First-principles data

Task: estimate the r²SCAN shifted to the HSE06 gap result for SnCd3S2F6 in C2/m.
Answer: long-wavelength index of refraction 1.90, high-frequency dielectric constant 3.60, real part of the complex refractive index at 589 nm 1.96, Δn (long-wavelength limit) 0.147, refractive-index anisotropy at 589 nm 0.157 and νd 20